Calculated properties

Si-Si bond cleavage by aqueous HF$_{2}$⁻ at SiH$_{2}$-SiH$_{2}$ in the SiH$_{2}$(SiH$_{2}$)$_{3}$ ring cluster model of amorphous silicon, microsolvated by 3 extra waters, 1 mol/L etchant, associative route
functional: DLPNO-CCSD(T)/CBS//B3LYP-D4 plus ωB97M-V/SMD solvation
remark: this method missed its lab check
Gibbs free energy of association of the separated reactants into the reactant complex at 25 °C: 26.6 kJ/mol
ΔG‡(TS1) vs. separated reactants (Si–F formation, 25 °C): 63.1 kJ/mol
G$_{rel}$ of the 1st intermediate (adduct, T = 25 °C, referenced to separated reactants): 53.3 kJ/mol
Gibbs free energy of TS2 (Si–Si bond cleavage) relative to the separated reactants at 25 °C: 63.8 kJ/mol
Gibbs energy of the 2nd intermediate with respect to the infinitely separated reactants at 25 °C (bond ruptured, new group attached to the centre): 46.6 kJ/mol
product-complex free energy at 25 °C, referenced to the free reactants: -108.3 kJ/mol

H$_{3}$O⁺-mediated Sc–N bond hydrolysis in Sc(OH)$_{2}$(H$_{2}$O)–NHSc(OH)$_{2}$(H$_{2}$O) (ScN cluster model) in aqueous solution, 3 extra explicit H2O, [etchant] = 1 M, hydrolysis pathway
functional: ωB97M-V/C-PCM//B3LYP-D4
remark: this method missed its lab check; includes the metal's uptake of water; the metal may hold too few waters; forms with a further bridge, which can be much lower, were left out
Gibbs free energy of association of the separated reactants into the reactant complex at 25 °C: -132.2 kJ/mol
Gibbs energy of the transition state relative to the separated reactants (Sc-N breaks and H transfer, 25 °C): -64.0 kJ/mol
product-complex free energy at 25 °C, referenced to the free reactants: -154.6 kJ/mol

Si–F bond scission via acid hydrolysis with H$_{3}$O⁺(aq) in the post-halogen-etch silicon model cluster Si(SiH$_{3}$)$_{3}$–F, 1 further explicit water, etchant at 1 mol/L, direct path with no adduct
functional: r2SCAN-D4/SMD//B3LYP-D4
remark: this method missed its lab check; with so few waters the separated reactants lie too high, so the etchant seems too reactive
Gibbs free energy of association of the separated reactants into the reactant complex at 25 °C: 35.3 kJ/mol
product-complex free energy at 25 °C, referenced to the free reactants: 78.7 kJ/mol

wet-etch step in which aqueous HF$_{2}$⁻ breaks the Ge-H bond of SiGe (modeled as the cluster Ge(SiH$_{3}$)(OH)$_{2}$-H), microsolvated by 3 extra waters, 1 mol/L etchant, associative route
functional: r2SCAN-D4/SMD//B3LYP-D4
remark: this method missed its lab check
Gibbs free energy of association of the separated reactants into the reactant complex at 25 °C: 9.6 kJ/mol
free energy of TS1 (Ge–F formation with H transfer) relative to the isolated reactants at 25 °C: 39.3 kJ/mol
ΔG of the adduct intermediate with respect to the separate reactants at 25 °C: 30.4 kJ/mol
relative Gibbs energy of TS2 (Ge-H cleavage and H transfer, 25 °C, separated reactants = 0): 86.2 kJ/mol
product-complex free energy at 25 °C, referenced to the free reactants: -28.2 kJ/mol

Hf–O bond rupture upon OH⁻ attack on the Hf-silicate model compound HfF$_{3}$-OSi(OH)$_{3}$ in aqueous media, 3 extra explicit H2O, [etchant] = 1 M, hydrolysis pathway
functional: r2SCAN-D4/SMD//B3LYP-D4
remark: this method missed its lab check; includes the metal's uptake of water; the metal may hold too few waters; forms with a further bridge, which can be much lower, were left out
Gibbs free energy of association of the separated reactants into the reactant complex at 25 °C: -138.6 kJ/mol
product-complex free energy at 25 °C, referenced to the free reactants: -123.8 kJ/mol

Si–O bond cleavage in SiF$_{3}$-OSiH$_{3}$ (SiO$_{2}$ cluster model) by HO$_{2}$⁻ in aqueous solution with the anion's O–O bond left intact, microsolvated by 3 extra waters, 1 mol/L etchant, associative route
functional: r2SCAN-D4/SMD//B3LYP-D4
remark: this method missed its lab check
Gibbs free energy of association of the separated reactants into the reactant complex at 25 °C: 18.7 kJ/mol
G$_{rel}$ of the 1st intermediate (adduct, T = 25 °C, referenced to separated reactants): -57.3 kJ/mol
ΔG(separated reactants → transition state 2) for forming the Si–O bond at 25 °C: -37.5 kJ/mol
G$_{rel}$ of intermediate 2 (adduct, 25 °C, reference: reactants at infinite separation): -46.1 kJ/mol
ΔG(separated reactants → TS3) at 25 °C with 3 H transfers in TS3: -31.7 kJ/mol
relative Gibbs energy of intermediate 3 (adduct, 25 °C, separated reactants = 0): -48.2 kJ/mol

aqueous-phase attack of the H$_{2}$F$_{3}$⁻ ion that cleaves the Si–N bond of Si(NH$_{2}$)$_{3}$-N(SiH$_{3}$)$_{2}$ (a cluster representing silicon nitride), microsolvated by 3 extra waters, 1 mol/L etchant, associative route
functional: PBE0-D3(BJ)/SMD//B3LYP-D4
remark: this method missed its lab check
Gibbs free energy of association of the separated reactants into the reactant complex at 25 °C: -5.1 kJ/mol
ΔG‡(TS1) vs. separated reactants (Si–F formation, 25 °C): 27.6 kJ/mol
G$_{rel}$ of the 1st intermediate (adduct, T = 25 °C, referenced to separated reactants): -26.1 kJ/mol
G$_{rel}$ of intermediate 2 (adduct, 25 °C, reference: reactants at infinite separation): 11.8 kJ/mol
free energy at 25 °C of the third activated complex (cleavage of the Si-N bond) with the separated reactants taken as zero: 19.4 kJ/mol
product-complex free energy at 25 °C, referenced to the free reactants: -69.9 kJ/mol

aqueous cleavage of the B-O bond of [B(OH)2F-OSiH3]⁻ (a cluster model of borosilicate glass) by water (helped by H3PO4), dissociative reaction path, 1 M etchant, 3 added explicit waters
functional: LC-ωPBE-D3(BJ)/SMD//B3LYP-D4
remark: this method missed its lab check
Gibbs free energy of association of the separated reactants into the reactant complex at 25 °C: 1.9 kJ/mol
Gibbs energy of the first transition state relative to the separated reactants (B-O breaks, 25 °C): 32.0 kJ/mol
G$_{INT}$ − ΣG(isolated reactants) at 25 °C for the bond-broken intermediate with the vacated site unoccupied: 1.1 kJ/mol
ΔG(separated reactants → transition state 2) for forming the B–O bond at 25 °C: 34.1 kJ/mol
product-complex free energy at 25 °C, referenced to the free reactants: 9.4 kJ/mol

aqueous cleavage of the Si-H bond of Si(OSiH3)3-H (a cluster model of silicon's native oxide) by water (helped by F⁻), microsolvated by 3 extra waters, 1 mol/L etchant, associative route
functional: LC-ωPBE-D3(BJ)/SMD//B3LYP-D4
remark: this method missed its lab check
Gibbs free energy of association of the separated reactants into the reactant complex at 25 °C: 43.4 kJ/mol
free energy of TS1 (Si–O formation with H transfer) relative to the isolated reactants at 25 °C: 66.0 kJ/mol
ΔG of the adduct intermediate with respect to the separate reactants at 25 °C: 65.5 kJ/mol
relative Gibbs energy of TS2 (Si-H cleavage and H transfer, 25 °C, separated reactants = 0): 98.7 kJ/mol
product-complex free energy at 25 °C, referenced to the free reactants: -61.0 kJ/mol

oxidation of the Ge–H bond in the SiGe cluster model Ge(GeH$_{3}$)$_{2}$(SiH$_{3}$)–H by HO$_{2}$⁻ in water, 3 extra explicit waters, c(etchant) = 1 mol/L, oxidation in one step
functional: ωB97M-V/SMD//B3LYP-D4
remark: this method missed its lab check
Gibbs free energy of association of the separated reactants into the reactant complex at 25 °C: 12.8 kJ/mol
product-complex free energy at 25 °C, referenced to the free reactants: -327.7 kJ/mol

hydrolysis of the Si–O bond in SiH$_{3}$–OSiH$_{3}$ (hydrogen silsesquioxane cluster model) in water, pure water, 3 explicit water molecules added, via the associative pathway
functional: ωB97M-V/SMD//B3LYP-D4
remark: this method missed its lab check
Gibbs free energy of association of the separated reactants into the reactant complex at 25 °C: 25.2 kJ/mol
ΔG of the adduct intermediate with respect to the separate reactants at 25 °C: 88.2 kJ/mol
product-complex free energy at 25 °C, referenced to the free reactants: 29.5 kJ/mol

germanium Ge-Ge bond oxidation (aqueous, oxidizer H$_{2}$O$_{2}$, cluster model GeH(OH)$_{2}$-GeH$_{3}$), 3 additional explicit water molecules, 1 M etchant, stepwise oxidation
functional: r2SCAN-D4/SMD//B3LYP-D4
remark: this method missed its lab check
Gibbs free energy of association of the separated reactants into the reactant complex at 25 °C: 12.8 kJ/mol
ΔG of the adduct intermediate with respect to the separate reactants at 25 °C: 66.6 kJ/mol
ΔG(TS2) vs. separated reactants (Ge–O forming, Ge–Ge and O–O breaking, 25 °C): 91.5 kJ/mol
product-complex free energy at 25 °C, referenced to the free reactants: -359.9 kJ/mol